Computed values

Calculations on C16H12N4O4Zn in C2/c, monoclinic with r2SCAN+rVV10 yield a Zn 3d orbital occupancy per atom of 9.9, an occupied Zn 3d band centre relative to the VBM of -4.44 eV, a C 2p orbital occupancy per atom of 2.7, an occupied C 2p band centre relative to the VBM of -4.95 eV, an O 2p orbital occupancy per atom of 4.8 and an occupied O 2p band centre relative to the VBM of -2.81 eV.
Calculations on C5H3BrN2S in P21/c with r2SCAN+rVV10 yield an electron band mass of 3.60 m_0.